Calculated properties

Q: What does DSH give for K3Nb2S11 in C2/c, No. 15?
A: The calculated band gap is 3.04 eV.

Q: What does DFT (PBEsol) give for Ti5Si in R32, No. 155?
A: The calculated band gap is 0.00 eV.

Task: estimate the DFT-LDA result for Co2S in Cmcm (at 8 GPa).
Answer: calculated band gap 0.00 eV

Task: estimate the DFT-LDA result for RbTaO3 in Pm-3m.
Answer: calculated band gap 2.02 eV

Q: What does HLE17 give for GaAl3P2Sb2 in Cm, No. 8 (ε_biax = +3% in the (001) plane, all other strains zero)?
A: The calculated band gap is 0.54 eV.

Task: estimate the r2SCAN meta-GGA result for CeV2 in P6/mmm, No. 191.
Answer: calculated band gap 0.00 eV

Q: What does HSE06 hybrid DFT give for Ag2Cu2Zn in R-3m, No. 166?
A: The calculated band gap is 0.00 eV.

Task: estimate the r2SCAN meta-GGA result for Co3AsO8 in R-3m, No. 166 (at 5 GPa).
Answer: calculated band gap 0.00 eV

Task: estimate the DFT-LDA result for SrAl2ZrO6 in R32, No. 155.
Answer: calculated band gap 3.57 eV

Q: What does SCAN+rVV10 give for Li2Ti7Nb6O30 in P3, No. 143 (-4.5% strain along the [1-100] axis, no transverse cell relaxation)?
A: The calculated band gap is 2.98 eV.

Q: What does HSE06 hybrid DFT give for Pt4Ni3PdAu4Al4 in I4mm, No. 107?
A: The calculated band gap is 0.00 eV.

Task: estimate the r2SCAN meta-GGA result for TiAg in Pm-3m, No. 221 (using the TiCo cell parameters).
Answer: calculated band gap 0.00 eV

Q: What does WC give for SrNiSn3 in I4mm, No. 107?
A: The calculated band gap is 0.00 eV.
When it is measured, the band gap is 0 eV (a metal, no gap).

Task: estimate the HSE06 hybrid DFT result for ZnSnCl6 in P-3, No. 147.
Answer: calculated band gap 2.45 eV

Task: estimate the HISS result for NbF4 in I4/mmm, No. 139 (under biaxial strain of +3% in the (001) plane).
Answer: calculated band gap 0.00 eV

Task: estimate the HSE06 hybrid DFT result for Ba4TeSI2 in Imma.
Answer: calculated band gap 0.00 eV

Q: What does HSE06 hybrid DFT give for Mg3OSe2 in Immm, No. 71?
A: The calculated band gap is 2.00 eV.

Task: estimate the HSE06 hybrid DFT result for Ca3LuNP2 in Immm.
Answer: calculated band gap 1.22 eV

Q: What does HSE06+D3 give for CaAu2GeS2Se2 in C2, No. 5 (under biaxial strain of -1.2% in the (100) plane)?
A: The calculated band gap is 1.96 eV.

Q: What does HSE06 hybrid DFT give for SrGe2I6 in C2/m, No. 12 (ε_biax = +2% in the (001) plane, all other strains zero)?
A: The calculated band gap is 2.91 eV.

Q: What does DFT (PBEsol) give for Sr2MgRhO6 in R-3, No. 148 (remark: doubtful: a missing or small moment may come from starting with too little spin, or none)?
A: The calculated band gap is 0.00 eV.

Task: estimate the HSE06 hybrid DFT result for BaCaHgP2 in Cmc21, No. 36.
Answer: calculated band gap 1.18 eV

Task: estimate the PBEsol+SOC result for Cr2BiTe6 in P-31m (spins alternating (0001) planes).
Answer: calculated band gap 0.00 eV

Task: estimate the HSE06 hybrid DFT result for MnNbO3 in R-3c, No. 167 (nonmagnetic calculation).
Answer: calculated band gap 0.00 eV